Calculated properties

r2SCAN run on BiMnO₅Pt (Pbam) finished: shear modulus = 58 GPa, Young's modulus = 153 GPa
r2SCAN run on Mg₂N₂Sr (P3̄m1) finished: density = 3.80 g/cm³, energy above competing phases = -30 meV/atom, cohesive energy = 3.83 eV/atom
Ziman's formula (on r2SCAN's electron-phonon coupling, with PBEsol's spin-orbit correction) run on OsIr3Al4 (P4/mmm) finished: rise of the phonon-limited resistivity with temperature at 300 K in r2SCAN, with any correction for spin-orbit coupling = 0.393 % per K
r2SCAN run on Mg₂Pd(112̄2) (P6₂22) finished: work function = 3.7 eV
r2SCAN run on Ca4Tb2Pb2CO (P4/mmm) finished: volume = 23 Å³ per atom
HSE06 run on CO₄Si (I4̄) finished: calculated band gap = 9.0 eV
a fit to the RPA's screening (on r2SCAN's bands) run on SeTeZn₂ (R3m) finished: inverse range of the screening = 1.20 Å⁻¹
r2SCAN+U run on delafossite CuO₂Y (R3̄m), temperature: 300 finished: share of the heat-carrying phonons' scattering that is by four-phonon collisions at 300 K by the Boltzmann equation in r2SCAN+U = 13.1 %, free path beyond which half of the heat is carried at 300 K by the Boltzmann equation in r2SCAN+U = 132.3 nm
r2SCAN run on GeO₆Tl₃ (Cmc2₁) finished: bulk modulus = 117 GPa
Boltzmann equation in the hybrid HSE06 run on SiP₂ (silicon diphosphide) (Pnma), temperature: 300 finished: mean lattice thermal conductivity at 300 K by the Boltzmann equation in HSE06 = 39.86 W/(m K), lattice thermal conductivity in HSE06 at 300 K in the worst direction = 21.66 W/(m K), ratio of the lattice thermal conductivity in HSE06 at 300 K in the best direction to that in the worst = 3.5, mean width of the phonons, as a share of their frequency, in HSE06 at 300 K = 0.4 %, share of the lattice thermal conductivity that is tunnelling between modes at 300 K by the Boltzmann equation in HSE06 = 0.00 %
r2SCAN+rVV10 run on Nd₂SrTe₄(001) (P2/m) finished: surface energy = 0.5 J/m²
r2SCAN+rVV10 run on Br₄Sb(111) (P4̄3m) finished: surface energy = 0.1 J/m²
r2SCAN run on C₄Na₅S₂(001) (Immm) finished: surface energy = 0.2 J/m²
r2SCAN+U+rVV10 run on MgCo2O4 (Fd-3m), temperature: 300 finished: lattice thermal conductivity in its best direction at 300 K by the Boltzmann equation in r2SCAN+U = 70.02 W/(m K), mean lattice thermal conductivity with one isotope of each element at 300 K by the Boltzmann equation in r2SCAN+U = 70.93 W/(m K), share of the heat-carrying phonons' scattering that is by four-phonon collisions at 300 K by the Boltzmann equation in r2SCAN+U = 2.0 %, free path beyond which half of the heat is carried at 300 K by the Boltzmann equation in r2SCAN+U = 232.6 nm, lattice thermal conductivity along a at 300 K by the Boltzmann equation in r2SCAN+U = 70.02 W/(m K), lattice thermal conductivity along b at 300 K by the Boltzmann equation in r2SCAN+U = 70.02 W/(m K)
r2SCAN, from the optical spectrum run on Al₄Ho₃Zr₂ (P6₃/mcm) finished: plasma energy of the free electrons = 1.98 eV
r2SCAN run on Cu4SiPS4 (I-4) finished: volume = 17 Å³ per atom
r2SCAN run on CNTaZr (P4/mmm) finished: net moment = 0.0 μB per atom
r2SCAN run on GeClF (Pnma) finished: calculated band gap = 3.8 eV
r2SCAN+rVV10 run on F₈OS (P1) finished: energy of formation = -1.4 eV per atom
r2SCAN run on Ag₂CuZn₃ (P4/mmm) finished: spin polarisation of the current, negative for the minority spin = 0.00 %, lowest plasma frequency of any direction = 8.63 eV, highest plasma frequency of any direction = 9.07 eV, resistivity times mean free path = 8.7 10⁻¹⁶ Ω m², resistivity times mean free path, along the best axis = 8.2 10⁻¹⁶ Ω m², resistivity times mean free path, along the worst axis = 9.7 10⁻¹⁶ Ω m²
PBEsol run on Hf₃Nb₈Ta₄Zr (Pm3̄m) finished: net moment = 0.0 μB per atom
r2SCAN run on Ca₂O₉ScSr₆ (P3̄1m) finished: energy of formation = -3.0 eV per atom
r2SCAN run on FMo₃O₁₁V (Pc) finished: density = 4.27 g/cm³, energy above competing phases = 9 meV/atom, cohesive energy = 5.56 eV/atom
r2SCAN+rVV10 run on Ag₂SeO₃ (silver selenite) (P2₁/c) finished: bulk modulus = 58 GPa
r2SCAN run on Ta2Ni2InGa (P-4m2) finished: net moment = 0.0 μB per atom
r2SCAN+rVV10 run on WC-type ZrS (P-6m2) finished: net moment = 0.0 μB per atom
r2SCAN run on Ag₅CTi₂ (P3̄m1), spin-orbit: if heavy finished: resistivity at 300 K of a square wire 8 nm wide in r2SCAN, with any correction for spin-orbit coupling = 24.3 μΩ cm
r2SCAN+rVV10, harmonic run on Be₄MgSe₅ (I4̄), element: Mg finished: root-mean-square displacement of Mg along one axis at 298 K by r2SCAN = 0.102 Å
r2SCAN+U run on CaCoO₆Ti₂ (P4₂/nmc) finished: energy of formation = -3.0 eV per atom
r2SCAN run on Ge₂K₂NbO₁₀Ta (P1̄) finished: energy of formation = -2.4 eV per atom
r2SCAN run on VSe (P63/mmc) (remark: without scattering by spins) finished: lattice thermal conductivity along a at 300 K by the Boltzmann equation in r2SCAN = 15.30 W/(m K), lattice thermal conductivity along b at 300 K by the Boltzmann equation in r2SCAN = 15.30 W/(m K), lattice thermal conductivity along c at 300 K by the Boltzmann equation in r2SCAN = 23.91 W/(m K), mean lattice thermal conductivity with one isotope of each element at 300 K by the Boltzmann equation in r2SCAN = 19.28 W/(m K), lattice thermal conductivity in its best direction at 300 K by the Boltzmann equation in r2SCAN = 23.91 W/(m K)
r2SCAN+rVV10 run on Li₂C₂ (lithium carbide) (Immm) finished: density = 1.36 g/cm³, energy above competing phases = 20 meV/atom, cohesive energy = 4.73 eV/atom [expt.: density = 1.3 g/cm³ (orthorhombic)]